crystal; space group; case; method; remark; result
Al2Au2Th; Cmme; Cd_{Au} defect (5-fold site), 1 of 12 replaced; r²SCAN; -; "lattice constant a 6.216 Å; lattice constant b 6.244 Å; lattice constant c 10.46 Å; mean distance from the doped site to its 5 nearest neighbours 2.670 Å; change in volume per atom 0.862 %"
GaInSb2; Pmn2_1; -; PBEsol+D3(BJ); doubtful: it includes the strain energy of another functional's geometry; energy of formation 0.02 eV per atom
Ga2NAs; R3m; (11-20) surface plane, thickness t = 7.3 Å; LDA; -; ionization potential 5.16 eV
Ga8Te3Se3S2; Pm; neutral v_{S} defect (site 1 of 2), 32 atoms per supercell; HSE06@PBE; -; "calculated widest gap near the Fermi level 1.052 eV; calculated gap between filled and empty levels 1.052 eV"
Ge5Si3C2; Cm; (010) surface plane, thickness t = 5.5 Å; PBE; -; surface energy 0.79 J/m²
RuCoAl; I4mm; (100) surface, 4.3 Å film; MACE-MPA-0 (machine-learned potential); -; surface energy 2.44 J/m²
PbCdPd4La2; P-3m1; (10-10) surface plane, thickness t = 4.0 Å; revPBE; -; work function 2.97 eV
Y4AsO4Cl; P2/m; -; LAK; doubtful: it includes the strain energy of another functional's geometry; energy of formation -3.31 eV per atom
CaHF; F-43m; (110) surface, 7.7 Å film; PBEsol; -; electron affinity 0.92 eV
AgCoSi4; R-3m; neutral Co_{Si} defect (10-fold site), supercell size: 24 atoms, reference: pure elements; PBE; doubtful: it includes the strain energy of another functional's geometry; defect formation energy -0.33 eV
SiGe5N8; Pm; neutral v_{N} defect (site 4 of 8), supercell size: 28 atoms, reference: pure elements; PBE+D3(BJ); doubtful: it includes the strain energy of another functional's geometry; defect formation energy 2.51 eV
InAl3; I4/mmm; -; r²SCAN; -; density of states within about 0.4 eV of the Fermi level 0.387 states/eV per atom